DFT results

Calculations on the (10-10) AgPt2Mg6 surface (P-3m1) (8.0 Å film) with DFT (PBEsol) yield a surface energy per unit area of 1.1 J/m2.
Calculations on the (010) AlZnCu4 surface (C2/m) (7.0 Å film) with DFT-LDA (remark: doubtful: it includes the strain energy of another functional's geometry) yield a surface energy per unit area of 2.2 J/m2.
Calculations on the (001) surface of Co5Ga6 (Immm) (12.0 Å film) with hybrid DFT (HSE06) (remark: doubtful: it includes the strain energy of another functional's geometry) yield a surface energy per unit area of 1.7 J/m2.
Calculations on the (001) SrGeF6 surface (Fm-3m) (12.6 Å film) with DFT (PBEsol) yield a surface energy per unit area of 0.3 J/m2.